With r2SCAN+rVV10//rev-vdW-DF2, we obtain for dissociation of adsorbed AlH3(N(CH3)3) into adsorbed AlH3 and adsorbed N(CH3)3 on Al/Sc-terminated Al3Sc(111) (remark: this method puts whole depositions too far uphill) an energy change of the surface reaction, each species adsorbed on its own of -0.02 eV.